Computed values

## Mo2S3Te (space group Imm2), -1.6% uniaxial strain along [100]
PET-MAD-S 1.6+D3(BJ) (machine-learned potential) results
volume: 19.8 Å³ per atom

## In4AlAs3Sb2 (space group Cm)
PW91 results
remark: doubtful: it includes the strain energy of another functional's geometry
formation energy: -0.21 eV per atom

## Bi3AsSe6, nanosheet, +1.2% uniaxial strain along a shortest lattice vector
DFT-PBE results
transverse strain in the plane: -0.330 %

## WMo2ReS8 (space group Pmm2), +3% uniaxial strain along [100]
revPBE results
theoretical band gap: 0.00 eV